Simulation summary

## TaMoSbTe$_{3}$ (space group Pmn2$_{1}$)
r²SCAN+D4 results
total magnetic moment per atom: 0.0 μ_B/atom

## PtGe2Te2I2Cl2 (space group P-3m1), (0001) surface
r²SCAN+rVV10 results
ionization potential: 5.5 eV

## CaCoC$_{2}$ (space group Amm2)
DFT-r2SCAN results
site magnetic moment (max.): 1.07 Bohr magnetons
μ$_{0M}$: 0.00 T
magnitude of the spin polarization at the Fermi level: 0.00 %
energy of the lowest non-ferromagnetic order relative to the ferromagnetic state: -18 meV per magnetic atom

## Mg3Co4ZnGe3Sb (space group P4/nmm)
DFT-r2SCAN results
crystallographic density D$_{x}$: 6.28 g/cm3
energy relative to competing phases: 66 meV per atom
atomization energy per atom: 3.46 eV/atom
density of states at the Fermi energy: 0.45 per eV per atom

## ScVO$_{3}$ (space group Pnma)
r²SCAN+U results
volume: 10 Å³/atom

## Ni$_{3}$GeV$_{4}$O$_{16}$ (space group C2/m)
r²SCAN+U results
heat of formation: -1.9 eV/atom

## Mg$_{2}$NiRhAs$_{2}$ (space group P$\bar{4}$m2)
DFT-r2SCAN results
crystallographic density D$_{x}$: 6.01 g/cm3
energy relative to competing phases: 164 meV per atom
atomization energy per atom: 3.67 eV/atom
density of states at the Fermi energy: 0.54 per eV per atom

## HfW4C5 (space group P63/mmc)
DFT-r2SCAN results
crystallographic density D$_{x}$: 15.09 g/cm3
energy relative to competing phases: 47 meV per atom
atomization energy per atom: 7.94 eV/atom
density of states at the Fermi energy: 0.10 per eV per atom

## TiNbTc (space group P3m1)
DFT-r2SCAN results
elastic shear modulus: 75 GPa
modulus of elasticity in tension: 200 GPa

## B$_{3}$As$_{2}$P (space group Cc)
DFT-HSE06 results
calculated minimum direct band gap: 2.58 eV
calculated energy gap including spin-orbit interaction: 1.78 eV

## ZnGa2GeAsP3 (space group Cmc21)
DD-RSH-CAM with spin-orbit coupling results
calculated VBM–CBM gap: 1.8 eV

## Cs$_{2}$AgYF$_{6}$ (space group Fm$\bar{3}$m)
DFT-HSE06 results
calculated VBM–CBM gap: 5.3 eV